DFT results

compound  system  method  remark  d(I–H) in the adsorbate [Å]
HI/Al-terminated RuAl(100) with an O precoverage of 13.0 nm⁻²  1.07 nm² cell  rev-vdW-DF2  the surface itself rearranges; the layer rearranges into a lower form than its reference; the layer has a lower arrangement that the search missed; may include a further rebuilding of the surface  1.64